Simulation summary

When an O atom (bonded to 4 Zn at 1.94 to 2.25 Å) in amorphous In-Zn mixed oxide with a molar In-to-Zn ratio of 1:2 (pristine, quenched model 4) is calculated with LAK on r²SCAN geometries (remark: such values missed their lab check; a learned potential made the glass), the ¹⁷O quadrupole coupling constant (C_Q) is 2.30 MHz.
When an O atom (bonded to 2 Ga and 2 Zn; 3.40 Å from the defect) at an O vacancy holding two H (charge +2; as one H on metal and a hydroxyl; the missing O was bonded to 2 Ga and 1 Zn; nearest metals Ga at 1.9 Å, Ga at 1.9 Å, Ga at 2.9 Å, Zn at 3.0 Å and Zn at 3.3 Å) in amorphous Ga-Zn mixed oxide with a molar Ga-to-Zn ratio of 1:2 is calculated with HSE06 on r²SCAN geometries (remark: such values missed their lab check; a learned potential made the glass), the ¹⁷O quadrupole coupling constant (C_Q) is -2.35 MHz.
We ran r2SCAN on an O atom (bonded to 2 In and 1 Ga; 3.57 Å from the defect) at an O vacancy (charge +2; the missing O was bonded to 3 In and 1 Ga; nearest metals In at 2.0 Å, In at 2.1 Å, Ga at 2.3 Å, In at 2.5 Å and Ga at 3.3 Å) in amorphous In-Ga mixed oxide with a molar In-to-Ga ratio of 1:1 (remark: such values missed their lab check; a learned potential made the glass; the sign means little, as η is near 1) and found that its ¹⁷O quadrupole coupling constant (C_Q) is 4.10 MHz and its EFG asymmetry parameter η is 0.94.
We ran HSE06 on r²SCAN geometries on an O atom (bonded to 1 In and 2 Ga; to 2 In and 2 Ga without the defect; 3.41 Å from the defect) at interstitial H (charge -1; as a hydroxyl; nearest metals In at 2.5 Å, In at 2.5 Å, In at 2.5 Å, Ga at 2.9 Å and Ga at 3.1 Å) in amorphous In-Ga mixed oxide with a molar In-to-Ga ratio of 1:2 (remark: such values missed their lab check; a learned potential made the glass; metals trap two of the electrons, and in HSE06 such forms are almost never as stable as charge +1; includes a lasting rearrangement of the glass) and found that its ¹⁷O quadrupole coupling constant (C_Q) is 6.31 MHz.
We ran HSE06 on r²SCAN geometries on an O atom (bonded to 1 In, 1 Ga and 2 Zn; 3.08 Å from the defect) at an O vacancy (charge +2; the missing O was bonded to 2 In and 1 Ga; nearest metals In at 2.2 Å, Ga at 2.8 Å, In at 3.0 Å, Zn at 3.2 Å and Ga at 3.3 Å) in amorphous InGaZnO_x (In/Ga/Zn molar ratio 1/3/2) (remark: such values missed their lab check; a learned potential made the glass) and found that its ¹⁷O quadrupole coupling constant (C_Q) is 3.66 MHz.
When an O atom (bonded to 1 In and 2 Ga; 2.88 Å from the defect) at an O vacancy holding two H (charge +2; as one H on metal and a hydroxyl; the missing O was bonded to 2 Ga and 1 Zn; nearest metals Ga at 1.7 Å, Zn at 2.1 Å, Ga at 2.9 Å, Ga at 3.1 Å and Zn at 3.3 Å) in amorphous InGaZnO_x (In/Ga/Zn molar ratio 1/2/1) is calculated with r2SCAN (remark: such values missed their lab check; a learned potential made the glass; includes a lasting rearrangement of the glass), the ¹⁷O quadrupole coupling constant (C_Q) is 5.94 MHz and the EFG asymmetry parameter η is 0.62.
We ran r2SCAN on an O atom (bonded to 4 In; 3.72 Å from the defect) at an O vacancy holding one H (charge +1; as H on metal; the missing O was bonded to 4 In; nearest metals In at 2.0 Å, In at 2.3 Å, In at 2.5 Å, In at 2.9 Å and Zn at 3.4 Å) in amorphous In-Zn mixed oxide with a molar In-to-Zn ratio of 5:1 (remark: such values missed their lab check; a learned potential made the glass; the sign means little, as η is near 1) and found that its ¹⁷O quadrupole coupling constant (C_Q) is -2.76 MHz and its EFG asymmetry parameter η is 0.92.
We ran LAK on r²SCAN geometries on an O atom (bonded to 2 Ga and 2 Zn; 3.66 Å from the defect) at an O vacancy (charge 0; the missing O was bonded to 1 Ga and 3 Zn; nearest metals Zn at 1.5 Å, Ga at 2.2 Å, Zn at 2.4 Å, Zn at 2.6 Å and Ga at 3.1 Å) in amorphous InGaZnO_x (In/Ga/Zn molar ratio 1/3/6) (remark: such values missed their lab check; a learned potential made the glass; it may ionize in a larger cell) and found that its ¹⁷O quadrupole coupling constant (C_Q) is 3.56 MHz.
We ran HSE06 on r²SCAN geometries on an O atom (bonded to 2 Ga and 1 Zn; 3.51 Å from the defect) at interstitial H (charge +1; as a hydroxyl; nearest metals Ga at 2.4 Å, Ga at 2.6 Å, Zn at 2.6 Å, Ga at 2.6 Å and Zn at 3.2 Å) in amorphous Ga-Zn oxide (Ga:Zn = 2:1) (remark: such values missed their lab check; a learned potential made the glass) and found that its ¹⁷O quadrupole coupling constant (C_Q) is 3.56 MHz.
When an O atom (bonded to 4 In; 2.80 Å from the defect) at interstitial H (charge +1; as a hydroxyl; nearest metals In at 2.5 Å, In at 2.6 Å, In at 2.7 Å, In at 2.7 Å and Ga at 3.2 Å) in amorphous In-Ga mixed oxide with a molar In-to-Ga ratio of 2:1 is calculated with HSE06 on r²SCAN geometries (remark: such values missed their lab check; a learned potential made the glass), the ¹⁷O quadrupole coupling constant (C_Q) is 2.00 MHz.
When an O atom (bonded to 1 In and 2 Ga; 3.37 Å from the defect) at an O vacancy (charge +2; the missing O was bonded to 3 Ga; nearest metals Ga at 2.2 Å, Ga at 2.3 Å, Ga at 2.3 Å, Ga at 3.4 Å and In at 3.4 Å) in amorphous In-Ga mixed oxide with a molar In-to-Ga ratio of 1:5 is calculated with LAK on r²SCAN geometries (remark: such values missed their lab check; a learned potential made the glass; the sign means little, as η is near 1), the ¹⁷O quadrupole coupling constant (C_Q) is -5.22 MHz.
When an O atom (bonded to 2 In and 1 Ga; 2.59 Å from the defect) at interstitial H (charge -1; as H on metal; nearest metals In at 1.9 Å, In at 2.1 Å, Ga at 2.3 Å, Ga at 2.6 Å and In at 2.8 Å) in amorphous InGaZnO_x (In/Ga/Zn molar ratio 10/1/1) is calculated with HSE06 on r²SCAN geometries (remark: such values missed their lab check; a learned potential made the glass; usually not the lowest form at this charge), the ¹⁷O quadrupole coupling constant (C_Q) is 4.83 MHz.